DFT results

DFT (r2SCAN) run on TbHo2TmN4 in P2/m finished: electron mass (along b) = 0.18 m_e, electron mass (at 2° from [10−1]) = 0.19 m_e, electron mass (at 2° from [101]) = 0.20 m_e
r²SCAN+rVV10 run on ZnGa2Te3Se in P1 finished: hole mass (along [110]) = 0.26 m_e, hole mass (at 13° from [011]) = 0.52 m_e, hole mass (at 23° from [1−10]) = 2.1 m_e
DFT (r2SCAN) run on MgZnPdF6 in P-31c finished: net magnetic moment = 0.00 μB/atom
DFT (r2SCAN) run on Sc2Ni5GaB2 in P4/mbm finished: field gradient Vzz (Sc) = -2.51 ×10²¹ V/m², field gradient's asymmetry (Sc) = 0.20, quadrupole coupling size (Sc) = 13.4 MHz, highest NQR line (Sc) = 2.85 MHz, field gradient Vzz (Ga) = 4.03 ×10²¹ V/m², field gradient's asymmetry (Ga) = 0.00
DFT (r2SCAN) run on Sc2PdGa in P4/mmm finished: electrons per atom (filled shells, Ga 4p) = 2.6, band centre from the Fermi level (filled shells, Ga 4p) = -2.45 eV
DFT (r2SCAN) run on Sc3Cu4Ga2 in P-3m1 finished: nearest neighbours (Cu–Ga) = 2.49 Å, nearest neighbours (Cu–Cu) = 2.57 Å, nearest neighbours (Sc–Cu) = 2.61 Å
DFT (r2SCAN) run on SrPtGe2 in Cmcm finished: shear modulus = 34.0 GPa, Young's modulus = 89.8 GPa, Poisson ratio = 0.32, density = 8.18 g/cm³, hydrostatic bulk modulus = 81.5 GPa, universal anisotropy index = 0.27
r²SCAN+SOC run on Ba2CaTe3 in Fddd finished: valence spin splitting = 0.00 meV, valence spin splitting coefficient α = 0.00 eV Å, conduction spin splitting = 0.00 meV, conduction spin splitting coefficient α = 0.00 eV Å
r²SCAN+rVV10 run on KCeSeS in R3m finished: effective density of valence states at 300 K = 2.5e+21 per cm³, distance to the next valence band of its spin = 1.82 eV, distance to the valence top of the other spin = 1.78 eV
DFT (r2SCAN) run on CsSmP4O12 in P21/c finished: electron mass (at 5° from c) = 0.57 m_e, electron mass (along b) = 0.59 m_e, electron mass (at 5° from the normal to the bc plane) = 0.62 m_e
DFT (r2SCAN) run on PtRhSnO6 in P42nm finished: mean Bader charge (Pt) = 1.76 e, mean Bader charge (Rh) = 1.68 e, mean Bader charge (Sn) = 2.62 e, mean Bader charge (O) = -1.01 e
r²SCAN+rVV10 run on Ca2ZnSb in Amm2 finished: mean Bader charge (Ca) = 1.37 e, mean Bader charge (Zn) = -1.04 e, mean Bader charge (Sb) = -1.70 e
DFT (r2SCAN) run on Sr2MgIr2 in Immm finished: elastic constant (C44) = 26.0 GPa, elastic constant (C55) = 34.9 GPa, elastic constant (C66) = 37.9 GPa
DFT (r2SCAN) run on GdCd4O(BO3)3 in Cm finished: energy above hull = 6 meV/atom, cohesive energy = 5.30 eV/atom, density = 6.13 g/cm³
r²SCAN+rVV10 run on C10H10BrF6N2P in P21/c finished: volume = 10.8 Å³/atom
r²SCAN+U run on Rb2TlPuCl6 in P21/c finished: net magnetic moment = 0.50 μB/atom
DFT (r2SCAN) run on Sc2MgSiC in P4/mmm finished: volume = 16.8 Å³/atom
DFT (r2SCAN) run on CuZn2GeSe4 in I-42m finished: wavelength (dip in reflectance) = 560 nm, reflectance (dip in reflectance) = 21 %
r²SCAN+U run on Y4Ni3MnO12 in P-1 finished: field gradient Vzz (Mn) = 1.01 ×10²¹ V/m², field gradient's asymmetry (Mn) = 0.60, quadrupole coupling size (Mn) = 8.02 MHz, highest NQR line (Mn) = 2.27 MHz
DFT (r2SCAN) run on ThPtAl4Ge2 in R-3m finished: electrons per atom (filled shells, Th 6d) = 2.7, band centre from the Fermi level (filled shells, Th 6d) = -3.10 eV, electrons per atom (filled shells, Th 5f) = 0.5, band centre from the Fermi level (filled shells, Th 5f) = -1.94 eV, electrons per atom (filled shells, Pt 5d) = 9.0, band centre from the Fermi level (filled shells, Pt 5d) = -4.89 eV
r²SCAN+U run on Cs2UI4Cl2 in C2/m finished: computed least direct gap = 1.60 eV, computed band gap with spin-orbit coupling = 1.29 eV
DFT (r2SCAN) run on Zr3TiAu4 in P4mm finished: nearest neighbours (Zr–Au) = 2.81 Å, nearest neighbours (Ti–Au) = 2.83 Å
DFT (r2SCAN) run on SbOF3 in P212121 finished: electron density of states mass = 0.54 m_e, effective density of conduction states at 300 K = 1e+19 per cm³, distance to the next conduction band = 1.89 eV, hole mass = 12 m_e, hole density of states mass = 16 m_e, effective density of valence states at 300 K = 1.7e+21 per cm³
r²SCAN+rVV10 shifted to the HSE06 gap run on C9H10BF4NO2 in P-1 finished: refractive index at 589 nm (perpendicular to the bc plane) = 1.47, refractive index at 589 nm (at 57° from c) = 1.75, refractive index at 589 nm (at 31° from b) = 2.10
r²SCAN+U run on Sr2CoO4 in P1 finished: other spins edge below the valence band top = 0.52 eV, other spins edge above the conduction band bottom = 0.04 eV
DFT (r2SCAN) run on Ni3Pt2 in P-1 finished: states at the Fermi level = 0.91 per eV per atom
r²SCAN+rVV10 run on C7H5Cl5OTi in P-1 finished: formation energy = -0.64 eV/atom
DFT (r2SCAN) run on CmAuAl4Ge2 in R-3m finished: nearest neighbours (Au–Al) = 2.56 Å, nearest neighbours (Al–Ge) = 2.58 Å, nearest neighbours (Cm–Ge) = 3.01 Å
DFT (r2SCAN) run on Li2CuBr4 in C2/m finished: net magnetic moment = 0.00 μB/atom
r²SCAN+rVV10 run on YAuGeTe3 in Cmcm finished: formation energy = -0.62 eV/atom
r²SCAN+rVV10 run on C7H5LaO7S in P-1 finished: elastic constant (C45) = 8.4 GPa, elastic constant (C46) = -0.4 GPa, elastic constant (C56) = 6.5 GPa
r²SCAN+SOC run on SbSe6IF6 in P2/c finished: valence spin splitting = 0.00 meV, valence spin splitting coefficient α = 0.00 eV Å, conduction spin splitting = 0.00 meV, conduction spin splitting coefficient α = 0.00 eV Å